Calculated properties

| formula | symmetry | method | remark | ΔE$_f$ [eV per atom] | measured |
|---|---|---|---|---|---|
| Ge$_2$N$_4$PbSi | I$\bar{4}$, no. 82 | PBE | doubtful: it includes the strain energy of another functional's geometry | 0.09 | - |
| N$_6$Nb$_5$Zr | P$\bar{6}$m2, no. 187 | vdW-DF2 | - | -1.34 | - |
| NiZnInSn | P3m1 | LDA | doubtful: it includes the strain energy of another functional's geometry | -0.11 | - |
| Ni$_2$Sn | P6$_3$/mmc, no. 194 | SCAN | doubtful: it includes the strain energy of another functional's geometry | -0.09 | - |
| fluorite iridium oxide | - | PBEsol | - | -0.47 | IrO2 (P42/mnm): formation enthalpy -242.7 kJ/mol (298.15 K) |
| strontium nitride chloride | R$\bar{3}$m, no. 166 | PBE+D3(BJ) | - | -1.59 | - |
| C$_{12}$InLi | P6/mmm, no. 191 | MACE-MPA-0 (machine-learned potential) | doubtful: it relaxed to a cell whose proportions differ from the given one's by over 8% | -0.05 | - |
| Fe$_3$Mn$_2$Ni$_3$Pt$_4$ | Amm2, no. 38 | PBE | - | -0.13 | - |